Simulation summary

According to DFT (PBEsol), the (001) surface of Zr2CrN3 (Immm) (9.3 Å film) has a D(E) averaged from about 0.2 eV below to about 0.2 eV above EF of 0.351 states/eV per atom, a DOS spin polarization near EF of 6.09 % and a maximum local spin moment of 2.283 μ_B.

According to DFT (PBEsol), a neutral vacant chlorine site (site 1 of 2) in Na2SrSnCl6 (R3) (30-atom cell, from the pure elements) has a formation energy E_f of 3.7 eV.

According to DFT (r2SCAN), cubic Laves phase YCo2 (Fd-3m) has a D(E) averaged from about 0.4 eV below to about 0.4 eV above EF of 0.845 states/eV per atom, a DOS spin polarization near EF of -58.49 % and a maximum local spin moment of 1.413 μ_B.

According to SCAN+rVV10, CaLaAg4Si4 (P4/mmm) has a D(E) averaged from about 0.4 eV below to about 0.4 eV above EF of 0.263 states/eV per atom.

According to hybrid DFT (HSE06), the (10-10) surface plane of diindium sulfide (P31m) (22.8 Å film) (remark: doubtful: it includes the strain energy of another functional's geometry) has an E_surf of 0.2 J m-2.

Measurements on SiC (P63mc) find a band gap of 2.9 eV (6H, 300 K, indirect). At the WC level, 6H-SiC (P63mc) shows a theoretical largest Eg near the Fermi energy of 1.991 eV and a theoretical electronic gap between occupied and empty levels of 1.991 eV.

According to optB86b-vdW, the (001) surface of TiCoAl (Cmcm) (6.0 Å film) has a work function Φ of 4.3 eV.

According to DFT (r2SCAN), a fluorine substitutional on oxygen (site 1 of 3) in CaHfGeO5 (C2/c) (1 in 20) has a theoretical largest Eg near the Fermi energy of 4.426 eV and a theoretical electronic gap between occupied and empty levels of 0.000 eV.